Computed values

## Al$_2$O$_3$ glass, reaction Al-O + HCl → Al-Cl + H-O of one molecule with one Al-O bond, at one 1.83 Å bond picked as typical, with the attacked Al bonded to 5 O, and the leaving O to 3 Al at angles of 98° and 107° to the bond, in the product
r2SCAN+rVV10 results
remark: a learned potential made the glass; other bonds change too; the molecule falls apart with no barrier; the attacked bond doesn't fully break
Bader charge of the attacked Al: 2.51 e
Bader charge of the leaving O: -1.53 e
Bader charge of the molecule's Cl: -0.86 e
Bader charge of the transferred H: 0.64 e

## AlN glass, reaction Al-N + H2O → Al-OH + H-N of one molecule with one Al-N bond, at one 1.86 Å bond picked for a low transition state, with the attacked Al bonded to 4 N, and the leaving N to 4 Al at angles of 86°, 107° and 162° to the bond, in the product
r2SCAN+rVV10 results
remark: a learned potential made the glass; other bonds change too; the molecule falls apart with no barrier; the attacked bond doesn't fully break
Bader charge of the attacked Al: 2.43 e
Bader charge of the leaving N: -2.16 e
Bader charge of the molecule's O: -1.51 e
Bader charge of the transferred H: 0.44 e